Computed values

Formula & Symmetry & Theory & Heat of formation [eV atom⁻¹] \\
\hline
Mg₂ZnPd intermetallic & #225 & WC & -0.41 \\